Computed values

Sn2Ge2Se3Te (space group No. 123), at 0.5 GPa by LDA -> calculated band-gap energy 0.00 eV
Th3B2C3 (space group P2/m), +2% uniaxial strain along [001] by GGA-PBEsol -> mean atomic volume 15.6 Å3/atom
Fe2Y (space group No. 194), +1.5% biaxial strain in the (0001) plane by GGA-PBEsol -> mean atomic volume 15.5 Å3/atom
LaB6 (space group Pm-3m) by GGA-PBE -> formation enthalpy -0.54 eV per atom; vs experimental value: formation enthalpy = -400.4 kJ/mol (298 K, solution calorimetry in Pt)
TiZr2HfO8 (space group No. 6), -2.25% biaxial strain in the (100) plane by GGA-PBEsol -> mean atomic volume 10.8 Å3/atom
ordered Hf0.75Zr0.25O2 (space group No. 111) by B3LYP -> calculated band-gap energy 6.39 eV
V2W2CN3 (space group Pmm2), +1% biaxial strain in the (001) plane by GGA-PBEsol -> calculated band-gap energy 0.00 eV
Ta2LiKO6 (space group No. 155) by GGA-PBEsol -> frequency of the lowest Γ-point optical mode (negative values denote imaginary frequencies) -155.9 cm^-1
NiZrGe2 (space group No. 31), +1.5% biaxial strain in the (001) plane by GGA-PBE -> distance from Ni to its farthest first-shell neighbor 2.502 Å, ε⊥ (normal to the (001) plane) -1.116 %
GeSn5N8 (space group Pm), +1% biaxial strain in the (001) plane by GGA-PBE -> distance from Ge to its farthest first-shell neighbor 1.979 Å, ε⊥ (normal to the (001) plane) -0.828 %
GaInAsSb (space group Pmm2) by PBEsol+D3(BJ) (remark: doubtful: it includes the strain energy of another functional's geometry) -> formation enthalpy -0.05 eV per atom
Na3SI (space group No. 221) by GGA-PBE -> hole effective mass (harmonic mean over directions) 0.984 mₑ, G_VRH 11.49 GPa, aggregate Young's modulus Y (VRH) 28.72 GPa, Hill-averaged Poisson ratio 0.249, longitudinal sound velocity vl (polycrystalline) 3.705 km s⁻¹